Calculated properties

Compound, Space group, Case, Functional, Remark, Result, experimental value
Al1 Ga1 Mg1 S2 Te2, P1, -, r2SCAN, -, formation energy per atom -0.9 eV per atom, -
Be4 Cd1 Te5, I4̄m2, -, PBEsol, doubtful, isotropic average of the lattice thermal conductivity tensor at 300 K 11.56 W m-1 K-1; κ_L perpendicular to c at 300 K 14.63 W m-1 K-1; average κ_L at 300 K (isotopically pure) 12.67 W m-1 K-1, -
Br6 Li2 Na1 P1, R3̄, -, PBEsol+D3(BJ), -, formation energy per atom -1.4 eV per atom, -
Nb1 Pd4 Ti1, Pmmm, -, r2SCAN, -, resistivity ρ at 300 K 22 uOhm cm, -
Na2AgInSe2, P-6m2, -, r2SCAN, -, wavenumber of the lowest-lying optical phonon at the Brillouin zone centre (negative if imaginary) -41.87 cm^-1, -
Cd1 In1 P1 Se1, R3m, -, r2SCAN, -, mean atomic volume 27 Å3/atom, -
Rh1 Sc2 Zn1, P4/mmm, -, r2SCAN, -, mean atomic volume 17 Å3/atom, -
RbTlS, R3m, -, MACE-MPA-0 (machine-learned potential), -, mean atomic volume 36 Å3/atom, -
Cl5 Ga1 H2, P1, -, r2SCAN+D3(BJ), doubtful, m_h* (harmonic average over directions) 2.489 m_e, -
Ga5 La1 Rh1, P4/mmm, -, MS1, -, formation energy per atom -0.6 eV per atom, -
Cs2 K2 S1 Se1, R3m, -, HSE06, doubtful: it includes the strain energy of another functional's geometry, ΔH_mix relative to Cs₄SSe (R3̄m) and K₄SSe (R3̄m) 38.72 meV atom⁻¹, -
ordered Mg₀.₅Hg₀.₅S, R3̄m, at 4 GPa, PBEsol, without LO-TO splitting, maximum zone-center phonon frequency (no LO-TO splitting) 406 cm^-1, -
CdHg2Se3, P3m1, -, r2SCAN+D3(BJ), doubtful: it includes the strain energy of another functional's geometry, formation energy per atom -0.4 eV per atom, -
Sb1 Te5, P2/m, -, LDA, -, bulk elastic modulus 47 GPa, -
SnGeSi4, I-4m2, +2.4% shear strain between [110] and [001], HSE06, -, theoretical band gap 0.8 eV, -
rutile-type RuO₂, -, strained +3.38% in shear between [100] and [001], r2SCAN, -, "electronic DOS in a window of about ±0.2 eV centered on the Fermi energy 0.507 states/eV per atom; direction-averaged Drude plasma frequency 3.420 eV; bulk resistivity × MFP, directional mean 13.80 10⁻¹⁶ Ω m²; energy relative to the unstrained structure 4.534 meV atom⁻¹; τ_shear 4.138 GPa", "unstrained RuO2 (P42/mnm): plasma energy = 5.22 eV (Drude term of Drude-Lorentz fit, bulk)"